First-principles data

crystal  space group  case  method  remark  bulk modulus [GPa]  experimental value
Al6CuCoMo  I4mm  -  PET-OMat-S (machine-learned potential)  -  101  -
ZrSiC2  P3m1  -  GGA-PBE  -  158  -
SnGe4Pb  P3m1  -  GGA-PBE  -  44  -
In2AsSb  P-4m2  -  LDA  -  52  -
NaCl-type ZrS  -  -  LDA  -  156  -
ordered Sc0.75In0.25N  P4/mmm  -  GGA-PBEsol  -  203  -
RuAsSb  Pmn21  -  rev-vdW-DF2  -  127  -
YAuCs2I6  P4/mmm  -  MACE-MPA-0 (machine-learned potential)  -  12  -
zinc-blende SnC  -  -  PET-OMat-S (machine-learned potential)  -  119  -
Rh  -  -  LDA  -  319  bulk modulus 270.4 GPa (measurement temperature between 1 and 300 K)
Zn4CuMgO6  P3m1  -  MACE-MPA-0 (machine-learned potential)  -  128  -
HgCsSb  P63/mmc  -  GGA-PBE  -  19  -
Ir6GeSi2  P-6  -  PET-OMAD-S (machine-learned potential)  -  251  -
ordered In0.5Ga0.5As  P3m1  -  r²SCAN+D3(BJ)  -  64  -
Sn  Fd-3m  at 8 GPa  PBE+D3(BJ)  -  76  Sn (Fd-3m) at ambient pressure: bulk modulus 42.5 GPa (semiconducting form)
L12 Fe3Ni  Pm-3m  -  GGA-PBEsol  doubtful  180  -
HfZr2TiSi4  Pm  -  PET-OMat-S (machine-learned potential)  -  142  -
ordered Sc0.5Al0.5N  P3m1  -  SevenNet-0 (machine-learned potential)  -  155  -
NbTaLi2O6  R-3  -  CHGNet 0.3.0 (machine-learned potential)  -  126  -
ZnSiN2  P-6m2  -  MACE-MPA-0 (machine-learned potential)  -  207  -
Na3LiI4  P-43m  -  MACE-MPA-0 (machine-learned potential)  -  13  -
Cu3AgOS  R3m  -  GGA-PBE  -  51  -
W  Fm-3m  -  GFN1-xTB (tight binding)  doubtful: the cell is unstable against strain in DFT  287  W (bcc, Im-3m): bulk modulus 310 GPa
AlGaBN3  C2221  -  MACE-MPA-0 (machine-learned potential)  -  206  -
GaZnAu  F-43m  -  LDA  -  110  -
AlGaInAs3  P3m1  -  PET-MAD-S 1.6 (machine-learned potential)  -  62  -
MgSr  Pm-3m  -  GGA-PBE  -  20  -
wurtzite AlSb  -  -  PET-MAD-S 1.6+D3(BJ) (machine-learned potential)  -  53  AlSb (phase not stated): bulk modulus 59.3 GPa (298 K, cubic, from single-crystal elastic constants)
rock-salt CdO  -  -  GGA-PBE  -  127  bulk modulus 148 GPa (monteponite, isothermal)
AlIn2Sb3  P3m1  -  revPBE+D3(BJ)  -  48  -
cubic perovskite YAlO3  Pm-3m  -  GGA-PBEsol  -  216  YAlO3 (Pnma): bulk modulus 192 GPa
Al2Pd2ZrHf  P-62m  -  PET-OMat-S (machine-learned potential)  -  131  -